DFT results

Formula & Space group & Theory & Remark & Result \\
\hline
NaAuGa$_3$ & I4mm & r2SCAN+rVV10 & with spin-orbit coupling & E$_{hull}$ (compound itself excluded from the hull) 33 meV per atom \\
PdCd & Pm$\bar{3}$m & DFT-r2SCAN & - & net spin moment 0.00 μB per atom \\